Computed values

Within PBEsol, the orthorhombic dicobalt nitride(100) surface (Pnnm) (10.6 Å film) (remark: doubtful: the average over energy may be far from the value at the Fermi level itself, and can even change the other way) is found to have a density of states within about 0.2 eV of the Fermi energy of 1.011 states/eV per atom.